Calculated properties

With DFT-PBEsol, we obtain for Pb8Sn2Se3S3Te4 (Amm2) (remark: doubtful: the cell and its end members may not have kept one structure) a mixing enthalpy with respect to I4mm Pb4SnSe3Te2 and I4mm Pb4SnS3Te2 of 4.297 meV atom⁻¹.